{"compound": "SmCo2Ge2", "space_group": "I4/mmm", "system": "ε_biax = -1.6% in the (001) plane", "experimental value": "unstrained SmCo2Ge2 (CeAl2Ga2 type, I4/mmm): a = 4.016, c = 10.133 Å", "method": "DFT-PBEsol", "lattice constant a [Å]": 3.871, "lattice constant c [Å]": 10.43, "density [g/cm³]": 8.787, "mean distance to the nearest neighbour [Å]": 2.451, "shortest distance from Co to its first shell of neighbours [Å]": 2.298, "longest distance from Co to its first shell of neighbours [Å]": 2.298}
{"compound": "ReSTe", "space_group": "R3m", "system": "ε_biax = +2% in the (0001) plane", "method": "r²SCAN+D3(BJ)", "lattice constant a [Å]": 3.345, "lattice constant c [Å]": 19.51, "density [g/cm³]": 9.117, "mean distance to the nearest neighbour [Å]": 2.496, "shortest distance from Re to its first shell of neighbours [Å]": 2.369, "longest distance from Re to its first shell of neighbours [Å]": 2.369}
{"compound": "Cs2Sb2Co2O7", "space_group": "C2/m", "method": "PBE+U", "lattice constant a [Å]": 10.19, "lattice constant b [Å]": 6.007, "lattice constant c [Å]": 9.138, "β of the conventional cell [°]": 93.30}
{"compound": "Pt4GeSi3", "space_group": "Pm", "system": "ε_biax = -1% in the (001) plane", "method": "DFT-PBE", "lattice constant a [Å]": 5.652, "lattice constant b [Å]": 3.615, "lattice constant c [Å]": 6.109, "density [g/cm³]": 12.47, "mean distance to the nearest neighbour [Å]": 2.444, "shortest distance from Pt to its first shell of neighbours [Å]": 2.415}
{"compound": "InGaAlN3", "space_group": "P3m1", "system": "+1.5% biaxial strain in the (0001) plane", "method": "DFT-PBEsol", "lattice constant a [Å]": 3.315, "lattice constant c [Å]": 15.95, "density [g/cm³]": 5.549, "mean distance to the nearest neighbour [Å]": 1.955, "shortest distance from Ga to its first shell of neighbours [Å]": 1.929, "longest distance from Ga to its first shell of neighbours [Å]": 2.007}
{"compound": "VNbCN", "space_group": "P4/mmm", "system": "ε_biax = -1.2% in the (001) plane", "method": "DFT-PBEsol", "lattice constant a [Å]": 2.970, "lattice constant c [Å]": 4.344, "density [g/cm³]": 7.360, "mean distance to the nearest neighbour [Å]": 2.100, "shortest distance from V to its first shell of neighbours [Å]": 2.100, "longest distance from V to its first shell of neighbours [Å]": 2.172}
{"compound": "GeSiO4", "space_group": "Fmmm", "system": "at 16 GPa", "method": "DFT (r2SCAN)", "lattice constant a [Å]": 5.371, "lattice constant b [Å]": 12.16, "lattice constant c [Å]": 12.59, "density [g/cm³]": 2.661, "mean distance to the nearest neighbour [Å]": 1.593, "shortest distance from O to its first shell of neighbours [Å]": 1.561}
{"compound": "TaNb3As2P2", "space_group": "Cm", "system": "+1% biaxial strain in the (001) plane", "method": "DFT-PBEsol", "lattice constant a [Å]": 12.05, "lattice constant b [Å]": 3.398, "lattice constant c [Å]": 6.734, "density [g/cm³]": 8.441, "mean distance to the nearest neighbour [Å]": 2.544, "shortest distance from P to its first shell of neighbours [Å]": 2.510}
{"compound": "aluminum antimonide (AlSb)", "experimental value": "a = 6.13 Å (zincblende, 293 K), density = 4.28 g/cm³", "method": "DFT-PBE", "lattice constant a [Å]": 6.232, "density [g/cm³]": 4.081, "mean distance to the nearest neighbour [Å]": 2.699}
{"compound": "NbWS2Te2", "space_group": "P-6m2", "method": "rev-vdW-DF2", "lattice constant a [Å]": 3.414, "lattice constant c [Å]": 13.03, "density [g/cm³]": 7.524, "mean distance to the nearest neighbour [Å]": 2.614, "shortest distance from W to its first shell of neighbours [Å]": 2.727, "longest distance from W to its first shell of neighbours [Å]": 2.727}
{"compound": "KScHf2O6", "space_group": "Amm2", "system": "at 7.5 GPa", "method": "DFT-PBE", "lattice constant a [Å]": 8.110, "lattice constant b [Å]": 5.622, "lattice constant c [Å]": 5.842, "density [g/cm³]": 6.696, "mean distance to the nearest neighbour [Å]": 2.078, "shortest distance from K to its first shell of neighbours [Å]": 2.811}
{"compound": "CaAl2HfO6", "space_group": "R32", "system": "at 6 GPa", "method": "DFT-PBEsol", "lattice constant a [Å]": 5.177, "lattice constant c [Å]": 12.35, "density [g/cm³]": 6.405, "mean distance to the nearest neighbour [Å]": 1.918, "shortest distance from O to its first shell of neighbours [Å]": 1.843, "longest distance from O to its first shell of neighbours [Å]": 2.037}
{"compound": "Sn3SiO8", "space_group": "R-3", "system": "ε_biax = +0.8% in the (0001) plane", "method": "DFT-PBEsol", "lattice constant a [Å]": 6.963, "lattice constant c [Å]": 8.782, "density [g/cm³]": 6.920, "mean distance to the nearest neighbour [Å]": 1.916, "shortest distance from Sn to its first shell of neighbours [Å]": 2.021, "longest distance from Sn to its first shell of neighbours [Å]": 2.175}
{"compound": "InGaPSb", "space_group": "Pmm2", "system": "ε_biax = -2.4% in the (100) plane", "method": "DFT-PBE", "lattice constant a [Å]": 4.323, "lattice constant b [Å]": 4.213, "lattice constant c [Å]": 5.977, "density [g/cm³]": 5.145, "mean distance to the nearest neighbour [Å]": 2.535, "shortest distance from Sb to its first shell of neighbours [Å]": 2.616}
{"compound": "Li6CS", "space_group": "P-6m2", "system": "ε_biax = -1.5% in the (0001) plane", "method": "DFT-PBE", "lattice constant a [Å]": 3.933, "lattice constant c [Å]": 7.234, "density [g/cm³]": 1.469, "mean distance to the nearest neighbour [Å]": 2.160, "shortest distance from S to its first shell of neighbours [Å]": 2.271, "longest distance from S to its first shell of neighbours [Å]": 2.741}
{"compound": "Mn3SnSeO8", "space_group": "Fdd2", "method": "PBE+U", "lattice constant a [Å]": 5.287, "lattice constant b [Å]": 10.02, "lattice constant c [Å]": 27.62}